Q: What does HSE06 hybrid DFT give for Hf₂O₆PbSr in Imm2 (+1.5% equibiaxial strain in (100), other strain components zero)?
A: The calculated smallest direct gap is 5.061 eV, the median energy of the optical transitions is 8.806 eV, the energy relative to the unstrained cell is 6.810 meV/atom and the mean in-plane stress, positive in tension is 5.297 GPa.

Q: What does PET-MAD-S 1.6 (machine-learned potential) give for Sc₂Sn₃Ti₃Zr in Amm2 (remark: doubtful: it relaxed to a cell whose proportions differ from the given one's by over 8%)?
A: The bulk modulus is 90 GPa.

Q: What does HSE06 hybrid DFT give for Al₄Ni₃Ru in P4/mmm?
A: The lowest optical phonon at the zone centre (negative if imaginary) is 157.8 cm⁻¹.

Task: estimate the DSH result for C₁₀H₂₀N₆NiO₈S₂ in P1̄ (under 0.5 GPa).
Answer: calculated smallest direct gap 7.166 eV

Q: What does mBEEF give for HoBi2O4I in P4/mmm?
A: The net magnetic moment is 0.50 μB per atom.

Task: estimate the DFT (PBEsol) result for CdCu₂Sb₂Sr in P3̄m1.
Answer: formation energy -0.31 eV per atom

Q: What does PET-OMat-S (machine-learned potential) give for FeMn₄Pt₄ in I4/mmm?
A: The lowest optical phonon at the zone centre (negative if imaginary) is 94.94 cm⁻¹.

Task: estimate the B3LYP result for BaO₈PbSc₄ in F4̄3m.
Answer: calculated smallest direct gap 4.641 eV